| Crystal | Space group | Functional | Result |
|---|---|---|---|
| AcAgCl4 | C2/m, monoclinic | r²SCAN+rVV10 | mean energy of the filled chlorine 3p states measured from the valence band edge -2.81 eV |
| Ba2OsOF6 | Cc, monoclinic | r²SCAN | ΔE_hull 0.0 meV per atom; atomization energy per atom 5.20 eV per atom; ρ 6.30 g/cc |